DFT results

Calculations on the initial uptake of bis(cyclopentadienyl)dihydridomolybdenum after the inhibitor aniline (100 Pa; a layer with a one-molecule gap in each cell wherever it stays) on clean TiN(100) versus amorphous SiO<sub>2</sub> with a surface OH density of 4.1 per nm² (p<sub>precursor</sub> = 10 Pa) with transition-state theory on r²SCAN+rVV10 (no better than guessing on published processes) (remark: this method missed its lab check on sticking probabilities; first steps on ideal surfaces, not a film's selectivity; one patch of a glass that a learned potential made; the limits are for a further step that takes 1 s or no time; the slab has a lower form; this approach missed its lab check on selectivity; uptake on SiO2 may be too high; uptake on TiN(100) is rough) yield a lower bound on log₁₀(r_TiN(100)/r_SiO<sub>2</sub>) at 150 °C of -42.7, a lower bound on log₁₀(r_TiN(100)/r_SiO<sub>2</sub>) at 250 °C of -30.8, an upper end of the estimated range of log10 of the TiN(100)-to-SiO<sub>2</sub> uptake rate ratio at 150 °C of -35.2 and an upper end of the estimated range of log10 of the TiN(100)-to-SiO<sub>2</sub> uptake rate ratio at 250 °C of -28.6.